DFT results

r2SCAN run on P segregant at the N-terminated Ru(0001)/TiN(111) coincidence interface, areal solute density 1/1.01 nm⁻², commensurate 16:13 surface cells, θ = 13.9°, ε(TiN) = 0.3%, 0.3% (remark: not checked against measurements; an idealized interface, with no sites tried inside the TiN) finished: E_seg^FS, solute from a bulk substitutional site in Ru to the TiN fracture surface (negative = binding) = -1.96 eV